DFT results

crystal & space group & system & method & remark & result \\
\hline
AgAl & Pm-3m, no. 221 & - & LDA & doubtful & density of states N(E) averaged over approximately EF ± 0.4 eV 0.450 states/eV per atom \\
φ-AgIn2 & I4/mcm & Cd substituting for Ag, 25% Cd & r²SCAN & - & density of states N(E) averaged over approximately EF ± 0.4 eV 0.364 states/eV per atom \\
BaAlP2O8 & P-3m1, no. 164 & - & HSE06 & - & density of states N(E) averaged over approximately EF ± 0.4 eV 0.434 states/eV per atom \\
Nb2WTiSi4 & Pmm2, no. 25 & Ta-on-W substitution, 1 in 4 & r2SCAN+SOC & - & density of states N(E) averaged over approximately EF ± 0.4 eV 0.462 states/eV per atom \\
PdAu2Cu2Zn2 & C2/m, no. 12 & - & HSE06 & - & density of states N(E) averaged over approximately EF ± 0.4 eV 0.244 states/eV per atom \\
NiSnSb & R-3m & - & r²SCAN & - & density of states N(E) averaged over approximately EF ± 0.4 eV 0.479 states/eV per atom \\
L12 Ni3Ge & Pm-3m, no. 221 & Si-on-Ge substitution, 1 in 8 & HSE06 & - & density of states N(E) averaged over approximately EF ± 0.4 eV 0.439 states/eV per atom \\
Cd4SnS5 & I4/mmm, no. 139 & neutral vacant Cd site (site 1 of 2), 50-atom cell & r2SCAN+D3(BJ)-ATM & - & density of states N(E) averaged over approximately EF ± 0.4 eV 0.103 states/eV per atom \\
Y4ZnGa3 & Pmm2, no. 25 & - & HSE06 & - & density of states N(E) averaged over approximately EF ± 0.4 eV 0.630 states/eV per atom \\
HfNbIn & I4mm & - & HSE06 & - & density of states N(E) averaged over approximately EF ± 0.4 eV 0.720 states/eV per atom \\
Zr2MnIr2CuAl2 & P-4m2, no. 115 & Pt-on-Ir substitution (site 1 of 2), 1 in 8 & HSE06 & - & density of states N(E) averaged over approximately EF ± 0.4 eV 0.254 states/eV per atom \\
Ta3Si2 & P4/mbm, no. 127 & - & HISS & - & density of states N(E) averaged over approximately EF ± 0.4 eV 0.388 states/eV per atom \\
Co2Ni3Si10 & Immm, no. 71 & - & vdW-DF-cx & - & density of states N(E) averaged over approximately EF ± 0.4 eV 0.174 states/eV per atom \\
CoO2 & - & Ni substituting for Co in a sheet, 1 in 12 & r²SCAN & - & density of states N(E) averaged over approximately EF ± 0.4 eV 0.586 states/eV per atom; spin polarization near EF -92.86 %; net spin magnetic moment per cell 11 μ_B; largest on-site spin moment 0.740 μ_B \\
Y6As3TeS2 & C2/m, no. 12 & neutral vacant As site (site 2 of 2), 36-atom cell & r²SCAN & - & density of states N(E) averaged over approximately EF ± 0.4 eV 0.364 states/eV per atom \\
Y4Rh3Pd & P4/mmm, no. 123 & - & optB88-vdW & - & density of states N(E) averaged over approximately EF ± 0.4 eV 0.523 states/eV per atom \\